Computed values

compound & case & method & dipole moment [D] \\
\hline
gaseous Si(OMe)2(OEt) & name: ethoxodimethoxosilicon & ωB97M-V without VV10//ωB97X-D3(BJ) & 0.37 \\
gaseous Ga(C2H5)2(CH3O) & - & ωB97X-D3(BJ) & 1.67 \\